Simulation summary

Task: estimate the r2SCAN result for CuMn4InSe8 (space group F-43m).
Answer: EFG V$_{zz}$ (Cu) 0.00 ×10²¹ V/m², EFG V$_{zz}$ (In) 0.00 ×10²¹ V/m², EFG V$_{zz}$ (Mn) 0.09 ×10²¹ V/m², (V$_{xx}$ − V$_{yy}$)/V$_{zz}$ at the Mn site 0.00, absolute value of the nuclear quadrupole coupling constant of manganese 0.727 MHz and maximum manganese nuclear quadrupole resonance (NQR) frequency 0.218 MHz

Q: What does r2SCAN give for Ti$_{4}$Ge$_{3}$Si (space group P2$_{1}$/m, no. 11)?
A: The EFG V$_{zz}$ (Si) is -1.87 ×10²¹ V/m² and the (V$_{xx}$ − V$_{yy}$)/V$_{zz}$ at the Si site is 0.64.

Task: estimate the r2SCAN result for TiCr$_{2}$Ag$_{3}$Se$_{6}$ (space group C2/m, no. 12).
Answer: EFG V$_{zz}$ (Cr) 0.52 ×10²¹ V/m², (V$_{xx}$ − V$_{yy}$)/V$_{zz}$ at the Cr site 0.44, absolute value of the nuclear quadrupole coupling constant of chromium 1.88 MHz, maximum chromium nuclear quadrupole resonance (NQR) frequency 0.969 MHz, EFG V$_{zz}$ (Ti) 6.59 ×10²¹ V/m² and (V$_{xx}$ − V$_{yy}$)/V$_{zz}$ at the Ti site 0.75

Q: What does r2SCAN give for Al$_{3}$PdY$_{10}$ (space group P6$_{3}$/mmc, no. 194)?
A: The EFG V$_{zz}$ (Pd) is 19.7 ×10²¹ V/m², the (V$_{xx}$ − V$_{yy}$)/V$_{zz}$ at the Pd site is 0.00, the absolute value of the nuclear quadrupole coupling constant of palladium is 315 MHz, the maximum palladium nuclear quadrupole resonance (NQR) frequency is 94.4 MHz, the EFG V$_{zz}$ (Al) is -1.43 ×10²¹ V/m² and the (V$_{xx}$ − V$_{yy}$)/V$_{zz}$ at the Al site is 0.71.

Task: estimate the r2SCAN result for AlZn$_{3}$La$_{2}$Ge$_{4}$ (space group P$\bar{4}$m2, no. 115).
Answer: EFG V$_{zz}$ (La) 0.38 ×10²¹ V/m², (V$_{xx}$ − V$_{yy}$)/V$_{zz}$ at the La site 0.75, absolute value of the nuclear quadrupole coupling constant of lanthanum 1.89 MHz, maximum lanthanum nuclear quadrupole resonance (NQR) frequency 0.382 MHz, EFG V$_{zz}$ (Al) -2.06 ×10²¹ V/m² and (V$_{xx}$ − V$_{yy}$)/V$_{zz}$ at the Al site 0.00

Q: What does r2SCAN give for RhAlCa$_{2}$O$_{5}$ (space group Cmc2$_{1}$, no. 36)?
A: The EFG V$_{zz}$ (Al) is 1.69 ×10²¹ V/m², the (V$_{xx}$ − V$_{yy}$)/V$_{zz}$ at the Al site is 0.75, the absolute value of the nuclear quadrupole coupling constant of aluminum is 5.97 MHz, the maximum aluminum nuclear quadrupole resonance (NQR) frequency is 1.65 MHz, the EFG V$_{zz}$ (Rh) is -2.48 ×10²¹ V/m² and the (V$_{xx}$ − V$_{yy}$)/V$_{zz}$ at the Rh site is 0.14.

Task: estimate the r2SCAN result for Ba2GaAl3 (space group Pmm2).
Answer: EFG V$_{zz}$ (Ga) 6.41 ×10²¹ V/m², (V$_{xx}$ − V$_{yy}$)/V$_{zz}$ at the Ga site 0.04, absolute value of the nuclear quadrupole coupling constant of gallium 26.5 MHz and maximum gallium nuclear quadrupole resonance (NQR) frequency 13.2 MHz

Q: What does r2SCAN give for LiYbF4 (space group I41/a)?
A: The EFG V$_{zz}$ (Li) is 0.108 ×10²¹ V/m², the (V$_{xx}$ − V$_{yy}$)/V$_{zz}$ at the Li site is 0.00, the absolute value of the nuclear quadrupole coupling constant of lithium is 0.104 MHz, the maximum lithium nuclear quadrupole resonance (NQR) frequency is 0.052 MHz, the EFG V$_{zz}$ (F) is -3.61 ×10²¹ V/m² and the (V$_{xx}$ − V$_{yy}$)/V$_{zz}$ at the F site is 0.52.

Task: estimate the r²SCAN+rVV10 result for C$_{12}$H$_{14}$CoN$_{4}$O$_{5}$Se$_{2}$ (space group P$\bar{1}$, no. 2).
Answer: EFG V$_{zz}$ (Co) -17.0 ×10²¹ V/m², (V$_{xx}$ − V$_{yy}$)/V$_{zz}$ at the Co site 0.39, absolute value of the nuclear quadrupole coupling constant of cobalt 172 MHz and maximum cobalt nuclear quadrupole resonance (NQR) frequency 36.3 MHz

Task: estimate the r²SCAN+rVV10 result for Tl2HfSnS5 (space group Cmc21).
Answer: EFG V$_{zz}$ (Hf) 8.35 ×10²¹ V/m², (V$_{xx}$ − V$_{yy}$)/V$_{zz}$ at the Hf site 0.61, absolute value of the nuclear quadrupole coupling constant of hafnium 680 MHz, maximum hafnium nuclear quadrupole resonance (NQR) frequency 140 MHz, EFG V$_{zz}$ (Sn) -15.3 ×10²¹ V/m² and (V$_{xx}$ − V$_{yy}$)/V$_{zz}$ at the Sn site 0.12

Task: estimate the r²SCAN+rVV10 result for C$_{2}$H$_{8}$ClN$_{5}$O (space group P$\bar{1}$, no. 2).
Answer: EFG V$_{zz}$ (O) -13.4 ×10²¹ V/m², (V$_{xx}$ − V$_{yy}$)/V$_{zz}$ at the O site 0.80, absolute value of the nuclear quadrupole coupling constant of oxygen 8.27 MHz, maximum oxygen nuclear quadrupole resonance (NQR) frequency 2.26 MHz, EFG V$_{zz}$ (Cl) 1.61 ×10²¹ V/m² and (V$_{xx}$ − V$_{yy}$)/V$_{zz}$ at the Cl site 0.17

Task: estimate the r2SCAN result for AlCu$_{2}$Ni$_{5}$ (space group I4/mmm, no. 139).
Answer: EFG V$_{zz}$ (Cu) -0.02 ×10²¹ V/m², EFG V$_{zz}$ (Al) -0.47 ×10²¹ V/m², (V$_{xx}$ − V$_{yy}$)/V$_{zz}$ at the Al site 0.00, absolute value of the nuclear quadrupole coupling constant of aluminum 1.66 MHz and maximum aluminum nuclear quadrupole resonance (NQR) frequency 0.498 MHz

Task: estimate the r²SCAN+rVV10 result for SnLa$_{2}$CaO (space group P4/mmm, no. 123).
Answer: EFG V$_{zz}$ (Ca) -3.41 ×10²¹ V/m², (V$_{xx}$ − V$_{yy}$)/V$_{zz}$ at the Ca site 0.00, absolute value of the nuclear quadrupole coupling constant of calcium 3.37 MHz, maximum calcium nuclear quadrupole resonance (NQR) frequency 0.722 MHz, EFG V$_{zz}$ (La) -9.61 ×10²¹ V/m² and (V$_{xx}$ − V$_{yy}$)/V$_{zz}$ at the La site 0.35

Q: What does r2SCAN give for GaCo$_{2}$ScC (space group Cmcm, no. 63)?
A: The EFG V$_{zz}$ (Sc) is -0.82 ×10²¹ V/m², the (V$_{xx}$ − V$_{yy}$)/V$_{zz}$ at the Sc site is 0.67, the absolute value of the nuclear quadrupole coupling constant of scandium is 4.34 MHz, the maximum scandium nuclear quadrupole resonance (NQR) frequency is 0.885 MHz, the EFG V$_{zz}$ (Co) is 5.18 ×10²¹ V/m² and the (V$_{xx}$ − V$_{yy}$)/V$_{zz}$ at the Co site is 0.65.

Q: What does r2SCAN give for Ac2NHTe (space group I-4m2)?
A: The EFG V$_{zz}$ (H) is 0.00 ×10²¹ V/m², the EFG V$_{zz}$ (Te) is 3.74 ×10²¹ V/m² and the (V$_{xx}$ − V$_{yy}$)/V$_{zz}$ at the Te site is 0.00.

Q: What does r²SCAN+rVV10 give for FrK2I3 (space group P-3m1)?
A: The EFG V$_{zz}$ (Fr) is -12.5 ×10²¹ V/m², the (V$_{xx}$ − V$_{yy}$)/V$_{zz}$ at the Fr site is 0.00, the EFG V$_{zz}$ (K) is 0.28 ×10²¹ V/m², the (V$_{xx}$ − V$_{yy}$)/V$_{zz}$ at the K site is 0.00, the absolute value of the nuclear quadrupole coupling constant of potassium is 0.412 MHz and the maximum potassium nuclear quadrupole resonance (NQR) frequency is 0.206 MHz.

Q: What does r2SCAN give for MoCa$_{3}$N$_{4}$ (space group Pnma, no. 62)?
A: The EFG V$_{zz}$ (Mo) is -3.03 ×10²¹ V/m², the (V$_{xx}$ − V$_{yy}$)/V$_{zz}$ at the Mo site is 0.44, the absolute value of the nuclear quadrupole coupling constant of molybdenum is 1.61 MHz and the maximum molybdenum nuclear quadrupole resonance (NQR) frequency is 0.467 MHz.

Task: estimate the r2SCAN result for Co$_{2}$HfSc$_{2}$ (space group Cmmm, no. 65).
Answer: EFG V$_{zz}$ (Sc) 0.88 ×10²¹ V/m², (V$_{xx}$ − V$_{yy}$)/V$_{zz}$ at the Sc site 0.92, absolute value of the nuclear quadrupole coupling constant of scandium 4.68 MHz, maximum scandium nuclear quadrupole resonance (NQR) frequency 0.911 MHz, EFG V$_{zz}$ (Hf) -1.36 ×10²¹ V/m² and (V$_{xx}$ − V$_{yy}$)/V$_{zz}$ at the Hf site 0.11

Task: estimate the r²SCAN+rVV10 result for NpNaKSe$_{3}$ (space group P2$_{1}$/m, no. 11).
Answer: EFG V$_{zz}$ (K) -1.51 ×10²¹ V/m², (V$_{xx}$ − V$_{yy}$)/V$_{zz}$ at the K site 0.35, absolute value of the nuclear quadrupole coupling constant of potassium 2.20 MHz, maximum potassium nuclear quadrupole resonance (NQR) frequency 1.12 MHz, EFG V$_{zz}$ (Na) 0.21 ×10²¹ V/m² and (V$_{xx}$ − V$_{yy}$)/V$_{zz}$ at the Na site 0.53

Q: What does r2SCAN give for Cd$_{2}$ULaSb$_{2}$O$_{2}$ (space group P4mm, no. 99)?
A: The EFG V$_{zz}$ (O) is 0.58 ×10²¹ V/m², the (V$_{xx}$ − V$_{yy}$)/V$_{zz}$ at the O site is 0.52, the absolute value of the nuclear quadrupole coupling constant of oxygen is 0.359 MHz and the maximum oxygen nuclear quadrupole resonance (NQR) frequency is 0.103 MHz.

Task: estimate the r2SCAN result for Fe$_{4}$NbZr$_{5}$ (space group P4/mmm, no. 123).
Answer: EFG V$_{zz}$ (Nb) 1.46 ×10²¹ V/m², (V$_{xx}$ − V$_{yy}$)/V$_{zz}$ at the Nb site 0.00, absolute value of the nuclear quadrupole coupling constant of niobium 11.3 MHz and maximum niobium nuclear quadrupole resonance (NQR) frequency 1.88 MHz

Task: estimate the r2SCAN result for NiCoYB$_{2}$ (space group I$\bar{4}$m2, no. 119).
Answer: EFG V$_{zz}$ (Y) -6.31 ×10²¹ V/m², (V$_{xx}$ − V$_{yy}$)/V$_{zz}$ at the Y site 0.00, EFG V$_{zz}$ (Co) -1.78 ×10²¹ V/m², (V$_{xx}$ − V$_{yy}$)/V$_{zz}$ at the Co site 0.00, absolute value of the nuclear quadrupole coupling constant of cobalt 18.1 MHz and maximum cobalt nuclear quadrupole resonance (NQR) frequency 3.87 MHz

Task: estimate the r2SCAN result for InNbTa$_{2}$ (space group P4/mmm, no. 123).
Answer: EFG V$_{zz}$ (Ta) -9.45 ×10²¹ V/m², (V$_{xx}$ − V$_{yy}$)/V$_{zz}$ at the Ta site 0.00, absolute value of the nuclear quadrupole coupling constant of tantalum 725 MHz, maximum tantalum nuclear quadrupole resonance (NQR) frequency 155 MHz, EFG V$_{zz}$ (Nb) 10.1 ×10²¹ V/m² and (V$_{xx}$ − V$_{yy}$)/V$_{zz}$ at the Nb site 0.00

Q: What does r2SCAN give for CrMo$_{5}$Ta$_{6}$ (space group Immm, no. 71)?
A: The EFG V$_{zz}$ (Cr) is 0.53 ×10²¹ V/m², the (V$_{xx}$ − V$_{yy}$)/V$_{zz}$ at the Cr site is 0.31, the absolute value of the nuclear quadrupole coupling constant of chromium is 1.91 MHz and the maximum chromium nuclear quadrupole resonance (NQR) frequency is 0.971 MHz.

Q: What does r2SCAN give for Ga$_{2}$Ir$_{2}$CoCrTi$_{2}$ (space group P$\bar{4}$m2, no. 115)?
A: The EFG V$_{zz}$ (Ga) is -0.93 ×10²¹ V/m², the (V$_{xx}$ − V$_{yy}$)/V$_{zz}$ at the Ga site is 0.65, the absolute value of the nuclear quadrupole coupling constant of gallium is 3.86 MHz and the maximum gallium nuclear quadrupole resonance (NQR) frequency is 2.06 MHz.

Q: What does r²SCAN+rVV10 give for PbIn2I8 (space group C2/m)?
A: The EFG V$_{zz}$ (Pb) is -4.84 ×10²¹ V/m², the (V$_{xx}$ − V$_{yy}$)/V$_{zz}$ at the Pb site is 0.80, the EFG V$_{zz}$ (In) is -5.08 ×10²¹ V/m², the (V$_{xx}$ − V$_{yy}$)/V$_{zz}$ at the In site is 0.60, the absolute value of the nuclear quadrupole coupling constant of indium is 94.8 MHz and the maximum indium nuclear quadrupole resonance (NQR) frequency is 15.3 MHz.

Q: What does r2SCAN give for Ba$_{2}$Ge$_{3}$ (space group Imm2, no. 44)?
A: The EFG V$_{zz}$ (Ba) is -4.56 ×10²¹ V/m², the (V$_{xx}$ − V$_{yy}$)/V$_{zz}$ at the Ba site is 0.57, the absolute value of the nuclear quadrupole coupling constant of barium is 26.0 MHz and the maximum barium nuclear quadrupole resonance (NQR) frequency is 13.7 MHz.

Task: estimate the r2SCAN result for NaYbCO$_{3}$F$_{2}$ (space group Pnma, no. 62).
Answer: EFG V$_{zz}$ (Na) -0.98 ×10²¹ V/m², (V$_{xx}$ − V$_{yy}$)/V$_{zz}$ at the Na site 0.78, absolute value of the nuclear quadrupole coupling constant of sodium 2.47 MHz, maximum sodium nuclear quadrupole resonance (NQR) frequency 1.36 MHz, EFG V$_{zz}$ (C) 2.83 ×10²¹ V/m² and (V$_{xx}$ − V$_{yy}$)/V$_{zz}$ at the C site 0.11

Q: What does r²SCAN+rVV10 give for SrAgTl$_{2}$Cl$_{5}$ (space group Cmc2$_{1}$, no. 36)?
A: The EFG V$_{zz}$ (Ag) is 7.85 ×10²¹ V/m², the (V$_{xx}$ − V$_{yy}$)/V$_{zz}$ at the Ag site is 0.34, the EFG V$_{zz}$ (Sr) is -2.18 ×10²¹ V/m², the (V$_{xx}$ − V$_{yy}$)/V$_{zz}$ at the Sr site is 0.86, the absolute value of the nuclear quadrupole coupling constant of strontium is 16.1 MHz and the maximum strontium nuclear quadrupole resonance (NQR) frequency is 2.51 MHz.

Task: estimate the r2SCAN result for Cu$_{2}$BaS$_{2}$ (space group P$\bar{3}$m1, no. 164).
Answer: EFG V$_{zz}$ (Ba) -10.1 ×10²¹ V/m², (V$_{xx}$ − V$_{yy}$)/V$_{zz}$ at the Ba site 0.00, absolute value of the nuclear quadrupole coupling constant of barium 57.7 MHz, maximum barium nuclear quadrupole resonance (NQR) frequency 28.9 MHz, EFG V$_{zz}$ (Cu) 1.65 ×10²¹ V/m² and (V$_{xx}$ − V$_{yy}$)/V$_{zz}$ at the Cu site 0.00

Q: What does r²SCAN+U+rVV10 give for C$_{22}$H$_{34}$CoN$_{2}$O$_{20}$Zn (space group P$\bar{1}$, no. 2)?
A: The EFG V$_{zz}$ (N) is -3.00 ×10²¹ V/m², the (V$_{xx}$ − V$_{yy}$)/V$_{zz}$ at the N site is 0.90, the absolute value of the nuclear quadrupole coupling constant of nitrogen is 1.48 MHz, the maximum nitrogen nuclear quadrupole resonance (NQR) frequency is 1.44 MHz, the EFG V$_{zz}$ (Zn) is -1.38 ×10²¹ V/m² and the (V$_{xx}$ − V$_{yy}$)/V$_{zz}$ at the Zn site is 0.94.

Task: estimate the r²SCAN+rVV10 result for Y$_{2}$Rb$_{2}$Se$_{3}$S (space group P3m1, no. 156).
Answer: EFG V$_{zz}$ (S) -0.75 ×10²¹ V/m², (V$_{xx}$ − V$_{yy}$)/V$_{zz}$ at the S site 0.00, absolute value of the nuclear quadrupole coupling constant of sulfur 1.26 MHz and maximum sulfur nuclear quadrupole resonance (NQR) frequency 0.632 MHz